DFT results

[hybrid DFT (HSE06)] Na2SrVCl6 (R3): largest sphere-integrated V moment magnitude = 2.53 μB